Simulation summary

PBE predicts that Os$_3$Ta (Pm$\bar{3}$m, no. 221) has a theoretical density of 20.57 g/cm³, an E$_{compound}$ − E$_{competing}$ phases of 4 meV/atom, a cohesive energy of 8.47 eV/atom and an electronic DOS g(E$_F$) of 1.07 per eV per atom.